DFT results

r²SCAN predicts that MnCoRuAl (F-43m, cubic) has a maximum sphere-projected spin moment of 3.26 Bohr magnetons.